* Ta₂V₃Co [R3̄m]: r2SCAN+rVV10 density of states within about 0.4 eV of the Fermi level 1.025 states/eV per atom